* Sc$_{4}$IrAl$_{3}$ [Pmmm], Sc$_\text{Ir}$[0] center, simulation box of 32 atoms: r²SCAN DOS within ~0.4 eV of E$_{F}$ 0.559 states/eV per atom
* cubic Laves phase NbCr$_{2}$, In$_\text{Cr}$ center, substituted fraction x = 1/16: HSE06 DOS within ~0.4 eV of E$_{F}$ 0.551 states/eV per atom